crystal & space group & functional & range-separation parameter of the model dielectric function [Å⁻¹] \\
\hline
Bi4O7 & P-1 & a fit to the RPA's screening (on r2SCAN's bands) & 1.31 \\
BiGa$_{8}$As$_{7}$ & F$\bar{4}$3m & a fit to the RPA's screening (on r2SCAN's bands) & 1.19 \\